Simulation summary

| Crystal | System | Method | Remark | Isotropic hyperfine constant a(²⁹Si) [MHz] | Anisotropic HF interaction constant b for ²⁹Si (defined by A∥ = a + 2b) [MHz] |
|---|---|---|---|---|---|
| silicon-I | Au_{Si}, charge 0, spin 1/2, about C1 symmetry, nucleus: Si with 4 Si at 2.35 to 2.36 Å, 5.96 Å from the atom with the most spin | r2SCAN on HSE06 geometries | not the lowest state that a search found; the ground state is unsure; the isotropic part lacks core polarization | -18.8 | -3.52 |